Simulation summary

Formula; Space group; Case; Functional; Remark; Result
cubic CaH2; #225; at 3 GPa; AM05; without LO-TO splitting; highest optical phonon frequency at Γ 975 1/cm
hexagonal ScAsSe2Te2; #187; -; PBE+D3(BJ); -; formation enthalpy -0.50 eV/atom